Compound, Case, Method, Remark, Result
pristine TiN(100), "reaction EtI → I* + C2H5* (EtI = iodoethane), surface cell area 1.16 nm², p = 10 Pa", transition-state theory on optB88-vdW//r2SCAN+rVV10, "r2SCAN+rVV10 missed its lab check on sticking probabilities; no saddle was found; the product can fall back, so it assumes a further step that takes 1 s", "lg(r_net / s⁻¹) per site, competing pathways excluded, T = 150 °C 4.3; lg(r_net / s⁻¹) per site, competing pathways excluded, T = 250 °C 4.3; lg(r_net / s⁻¹) per site, competing pathways excluded, T = 350 °C 3.0; lg(r_net / s⁻¹) per site, competing pathways excluded, T = 450 °C 0.9"
"hydroxylated ZrO2(-111) in the monoclinic phase, with 4.5 bridging OH/nm²", "reaction Ru(acac)3 → RuC15H21O6* (in which its C bonds to the surface's O; Ru(acac)3 = tris(acetylacetonato)ruthenium), slab cell with a surface area of 1.33 nm²", optB88-vdW//r2SCAN+rVV10, not checked against measurements, "final-state energy with products adsorbed, relative to reactants at infinite separation -1.48 eV"
monoclinic HfO2(001) after amination to coverages of 3.8 nm⁻² bridging NH2 and 3.8 nm⁻² bridging OH, "reaction O-H* + MoCl5 → O-MoCl4* + HCl, slab cell with a surface area of 1.06 nm²", optB88-vdW//r2SCAN+rVV10, r2SCAN+rVV10 missed its lab check on barriers; the slab has a lower form, apparent barrier (transition state vs. separated reactants) -1.22 eV; greatest barrier out of a local minimum on the reaction path 0.87 eV
clean (110) facet of W, "reaction Hf(MeCp)2Me2 → Hf(MeCp)Me2* + MeCp* (Hf(MeCp)2Me2 = dimethylbis(methylcyclopentadienyl)hafnium) at a full inhibitor layer of acetylacetone (enol) (bound by Hacac → C5H7O2* + ½ H2; 2.7 per nm²), surface cell area 1.48 nm², p = 10 Pa", transition-state theory on rev-vdW-DF2//r2SCAN+rVV10, "not checked against measurements; from a constrained structure, not a true saddle; the final products' energy is unknown; the inhibitors move aside, over an unknown barrier; with estimated vibrations", "lg(r_net / s⁻¹) per site, competing pathways excluded, T = 150 °C -82.1; lg(r_net / s⁻¹) per site, competing pathways excluded, T = 250 °C -67.0; lg(r_net / s⁻¹) per site, competing pathways excluded, T = 350 °C -56.7"
Mo(110) with a (2×1) overlayer of 0.5 ML O in threefold hollow sites, "reaction [C6H6N]* + HfCl4 → Cl* + [C6H6N]HfCl3* at a full inhibitor layer of aniline (bound by aniline → C6H6N* + ½ H2; 3.9 per nm²), less one molecule per cell,, slab cell with a surface area of 1.82 nm²", rev-vdW-DF2//r2SCAN+rVV10, not checked against measurements, "final-state energy with products adsorbed, relative to reactants at infinite separation -0.28 eV; energy of the separated products relative to the separated reactants 1.70 eV"
a-Si3N4 surface at coverages of 4.3 nm⁻² for F and 4.3 nm⁻² for NH, "reaction Ru(PhEt)(Et-chd) → Ru(PhEt)* + Et-chd (Ru(PhEt)(Et-chd) = (1-ethyl-1,4-cyclohexadiene)(ethylbenzene)ruthenium), slab cell with a surface area of 1.16 nm²", rev-vdW-DF2//r2SCAN+rVV10, "r2SCAN+rVV10 missed its lab check on barriers; a higher saddle may lie on the way; a lower path may exist; an approximate top, which may be no true saddle; its edge-sharing tetrahedra may be unusually reactive; one patch of a glass that a learned potential made; the slab has a lower form", apparent barrier (transition state vs. separated reactants) 1.15 eV
bare Cu(111), "reaction Ta(NtBu)(NMe2)3 → Ta(NtBu)(NMe2)2* + NMe2* (Ta(NtBu)(NMe2)3 = (tert-butylimido)tris(dimethylamido)tantalum) at a full inhibitor layer of butanethiol (bound by BuSH → C4H9S* + ½ H2; 6.1 per nm²), 1.48 nm² cell, gas at 10 Pa", transition-state theory on optB88-vdW//r2SCAN+rVV10, "not checked against measurements; a higher saddle may lie on the way; a surface atom is drawn up, over an unknown barrier; from a constrained structure, not a true saddle; includes a rearrangement of the surface; with estimated vibrations", "Arrhenius activation energy for reaction from the adsorbed state (250 °C) 1.83 eV; log10 k_fwd (k_fwd in s⁻¹, adsorbed reactant) at 250 °C -7.2; log10(forward TOF / s⁻¹) at 250 °C, without the back reaction -16.1"
"methylated a-SiO2 representing SiOCH, with surface densities of 2.8 nm⁻² for Si-CH3 and 1.4 nm⁻² for OH", "dimethylamine adsorbed on a full inhibitor layer of (dimethylamino)trimethylsilane (bound by SiMe3(NMe2) + H* → SiC3H9* + C2H7N; 0.7 per nm²), slab cell with a surface area of 1.45 nm²", rev-vdW-DF2//r2SCAN+rVV10, r2SCAN+rVV10 missed its lab check on layers' densities and losses; one patch of a glass that a learned potential made; the slab may have a lower form, molecular adsorption energy (negative if bound) -0.32 eV
"OH-terminated disordered RuO2 layer on Ru(0001) at 3.8 OH/nm², modelling native ruthenium oxide", "reaction O-H* + Ru(chd)(CO)3 → O-Ru(CO)3(chd·H)* (Ru(chd)(CO)3 = tricarbonyl(1,3-cyclohexadiene)ruthenium), slab cell with a surface area of 1.57 nm²", r2SCAN+rVV10, one patch of a glass that a learned potential made; other bonds change too, partial charge of the reacting H atom at the transition state from Bader analysis 0.35 e; partial charge of the reacting Ru atom at the transition state from Bader analysis 0.87 e; partial charge of the reacting C atom at the transition state from Bader analysis -0.15 e
"model native oxide of Mo: a-MoO3, 4.1 OH nm⁻²", "reaction O-H* + Ru(EtCp)2 → O-Ru(EtCp)* + EtCpH (Ru(EtCp)2 = bis(ethylcyclopentadienyl)ruthenium) at a full inhibitor layer of pyridine (bound by pyridine → C5H4N* + H*; 2.0 per nm²), less one molecule per cell,, surface cell area 1.46 nm², p = 10 Pa", transition-state theory on rev-vdW-DF2//r2SCAN+rVV10, not checked against measurements; a structure isn't fully relaxed; one patch of a glass that a learned potential made; with estimated vibrations, "Arrhenius desorption energy E_des of the gaseous product, T = 250 °C 0.92 eV; log10 of the first-order rate constant for desorption of the gaseous product in s⁻¹ at 250 °C 9.8"
"Si(100)-(2×1), with one H on each dimer atom, carrying the product of Si-H* + Ru(EtCp)(dmpd) → Si-Ru(EtCp)* + Hdmpd", "H2 adsorbed, 1.18 nm² cell", r2SCAN+rVV10, the reference surface relaxed to a lower form, d_min(H_molecule–Si_surface) 3.49 Å
"native oxide of tungsten, modeled as amorphous WO3 with 4.1 OH per nm²", "tetrakis(dimethylamido)hafnium adsorbed on a full inhibitor layer of butylphosphonic acid (bound by BuPO3H2 + OH* → PC4H10O3* + H2O; 1.4 per nm²), surface cell area 1.46 nm², p = 10 Pa", transition-state theory on HSE06-D3(BJ)//r2SCAN+rVV10, not checked against measurements; one patch of a glass that a learned potential made; with estimated vibrations, "log10(equilibrium coverage) of the molecularly adsorbed species at 250 °C, as a fraction of sites and with reactions neglected -10.4"
"bare TaN(100), cubic phase, distorted", "reaction Ru(acac)3 → C15H20O6Ru* + H* (by C-H scission, on the surface's metal atoms; Ru(acac)3 = tris(acetylacetonato)ruthenium), slab cell with a surface area of 1.54 nm²", r2SCAN+rVV10, this method missed its lab check on barriers; crowded by its periodic images; the adsorbed molecule has a nearly broken bond; the ideal slab's distortion is peculiar to this cell, activation energy from the adsorbed state 0.88 eV
product state of O-H* + MoCp2H2 → O-MoH(C5H5)2* + H2 on a-Ta2O5 at 4.7 OH nm⁻², "reaction MoH(C5H5)2* + H2 → MoH2(C5H5)2* + H* (with that H on an atom that held the fragment, and then MoC10H12 leaves to the gas), slab cell with a surface area of 1.27 nm²", rev-vdW-DF2//r2SCAN+rVV10, not checked against measurements; a lower path may exist; one patch of a glass that a learned potential made; the precursor's own reaction is doubtful; the slab has a lower form, activation energy from the adsorbed state 1.15 eV; apparent barrier (transition state vs. separated reactants) 1.09 eV
"Si0.5Ge0.5(100)-(2×1), with one H on each dimer atom", "reaction Si-H* + MoF6 → Si-F* + MoHF5, 1.22 nm² cell", optB88-vdW//r2SCAN+rVV10, not checked against measurements; one random arrangement of the alloy, "final-state energy with products adsorbed, relative to reactants at infinite separation -0.21 eV; energy of the separated products relative to the separated reactants 0.30 eV; by-product desorption energy 0.51 eV"
bare Ru(0001), "reaction Ru(EtCp)2 → C14H17Ru* + H* (by C-H scission; Ru(EtCp)2 = bis(ethylcyclopentadienyl)ruthenium) at a full inhibitor layer of 1,3-diisopropylimidazol-2-ylidene (bound by IiPr → C9H15N2* + ½ H2; 1.9 per nm²), less one molecule per cell,, 1.57 nm² cell, gas at 10 Pa", transition-state theory on rev-vdW-DF2//r2SCAN+rVV10, not checked against measurements; with estimated vibrations, "Arrhenius activation energy for reaction from the adsorbed state (250 °C) 0.05 eV; log10 k_fwd (k_fwd in s⁻¹, adsorbed reactant) at 250 °C 12.6; log10 of the rate constant of the reverse reaction in s⁻¹ at 250 °C 5.0; log10 of the probability of reaction per gas-surface collision at 250 °C 0.0"
bare C54-phase TiSi2(001), "reaction Mo(PhEt)2 → C16H19Mo* + H* (by C-H scission; Mo(PhEt)2 = bis(ethylbenzene)molybdenum), slab cell with a surface area of 1.57 nm²", optB88-vdW//r2SCAN+rVV10, not checked against measurements; a structure isn't fully relaxed; the slab has a lower form, "final-state energy with products adsorbed, relative to reactants at infinite separation -3.04 eV"
amorphous TiO2 with 4.1 OH per nm², "reaction Ru(acac)2(CO)2 → RuC12H14O6* (in which its C bonds to the surface's O; Ru(acac)2(CO)2 = bis(acetylacetonato)dicarbonylruthenium), 1.46 nm² cell", optB88-vdW//r2SCAN+rVV10, r2SCAN+rVV10 missed its lab check on barriers; one patch of a glass that a learned potential made, apparent barrier (transition state vs. separated reactants) -0.34 eV